According to G0W0@r2SCAN (with r2SCAN's spin-orbit coupling added), AlHg2AgS4 (I-42m) has a calculated smallest direct gap from G0W0 with spin-orbit coupling of 1.64 eV and a calculated direct QP gap minus fundamental QP gap (G_0W_0, SOC included) of 0.02 eV.

At the G0W0@r2SCAN level, Ca3MgO4 (Cmmm) shows a calculated smallest direct gap from G0W0 with spin-orbit coupling of 6.76 eV and a calculated direct QP gap minus fundamental QP gap (G_0W_0, SOC included) of 0.00 eV.